Ti2PtNiCu2Al2 (P-4m2)
functional: PBEsol
remark: without LO-TO splitting
highest optical phonon frequency at Γ: 330 cm⁻¹

Lu2SnO (P4/nmm), using the La2SnO cell parameters
functional: r2SCAN
computed bandgap energy: 0.00 eV

NaBiTi2O6 (BNT) (R3), -1.2% isotropic strain within the (0001) plane
functional: PBEsol
hole effective mass (harmonic mean over directions): 2.117 m0
strain energy per atom: 3.709 meV per atom
average in-plane normal stress (+ tensile, − compressive): -4.094 GPa

NiGeO2 (P1)
functional: PET-OMat-S (machine-learned potential)
average volume per atom: 12.8 Å³ per atom

Hf3TiN2 (Amm2), +0.5% isotropic strain within the (001) plane
functional: r2SCAN
average volume per atom: 14.6 Å³ per atom

BaSrSbBr (R3m)
functional: TASK
hole effective mass (harmonic mean over directions): 0.891 m0

Ca3Cd2AsP3 (Cm)
functional: HSE06
average volume per atom: 22.9 Å³ per atom

Cd3Hg2Se4Te (R3m)
functional: Stillinger-Weber (force field)
stiffness matrix element C44: 20.90 GPa
Poisson's ratio (Hill): 0.301
v_L (polycrystal): 3.436 km s⁻¹
aggregate shear-wave velocity V_S: 1.833 km s⁻¹
Debye temperature Θ_D from the average sound velocity: 198.4 K

W2VCr2N5 (R3m)
functional: PBEsol
remark: doubtful
volumetric mass density: 10.76 g cm⁻³
average distance from each atom to its closest neighbor: 2.056 Å
cell length a: 2.916 Å
unit-cell edge length c: 37.27 Å
mean distance between the tungsten site and the 6 closest atoms: 2.166 Å

1T-platinum(IV) selenide, ε_[11-20] = -1%, uniaxial
functional: r2SCAN+D3(BJ)
electronic density of states near the Fermi level (within about 0.2 eV): 0.134 states/eV per atom
strain energy per atom: 0.774 meV per atom
uniaxial stress σ (positive in tension): -1.255 GPa

WMo2CrC4 (Cm)
functional: HSE06
remark: doubtful: it includes the strain energy of another functional's geometry
E_f: 0.05 eV atom⁻¹

SnTiS2Se2, sheet
functional: PET-OMat-S (machine-learned potential)
remark: without LO-TO splitting
highest optical phonon frequency at Γ: 334 cm⁻¹